Computed values

1. Ta₂O₅ (space group #65), titanium-for-tantalum substitution, 1 in 8: DFT (PBEsol) energy of substitution 1.75 eV
2. wurtzite SiGe (space group #186), (101̄0) face, 6.8 Å film, hydrogen-capped: AM05 conduction band minimum below the vacuum level 3.29 eV
3. SnGe₇ (space group #156), neutral oxygen interstitial defect, 32-atom cell: DFT (PBEsol) calculated E_gap (HOMO-LUMO) 0.000 eV
4. cerussite (PbCO₃), (001) face, 12.8 Å film: HSE06@PBE calculated bandgap 5.00 eV [experiment: bulk PbCO3 (Pnma): band gap 4.4 eV]
5. Ta₃Ge₄Si₂ (space group #5): PET-OMat-S (machine-learned potential) G_VRH 102.7 GPa, Hill-averaged Young's modulus 253.7 GPa, Voigt-Reuss-Hill Poisson ratio ν_VRH 0.236, longitudinal acoustic velocity (polycrystalline average) 5.356 km s⁻¹, vt (polycrystal) 3.150 km s⁻¹, Debye temperature derived from elastic moduli 413.7 K
6. Sn₃GeSi₂N₈ (space group #6), carbon-for-nitrogen substitution (site 2 of 8), 6.25% C: HSE06 hybrid DFT (remark: doubtful) calculated largest eigenvalue gap in the neighborhood of the Fermi level 1.874 eV
7. BiTaTe₄ (space group #31): HSE06 hybrid DFT calculated bandgap 0.00 eV
8. MnFeP2 (space group Pmn21): r2SCAN meta-GGA (remark: doubtful: it includes the strain energy of another functional's geometry) E_f -0.42 eV per atom
9. PbSnS2 (space group Amm2), sheet, 5 layers: r2SCAN+rVV10 cleavage energy Ecl 0.72 J m⁻²
10. β-NaS, (112̄0) face, 8.9 Å film: DFT (PBEsol) conduction band minimum below the vacuum level 2.60 eV
11. MgZn₃Te₄ (space group #215), neutral magnesium vacancy, 32-atom cell: DFT (PBE) mean outward relaxation of the nearest neighbours around the defect -0.244 Å, maximum host-atom displacement 0.244 Å
12. Ir4AlGa3 (space group Im-3m): DFT (PBE) (remark: doubtful: it includes the strain energy of another functional's geometry) E_f -0.51 eV per atom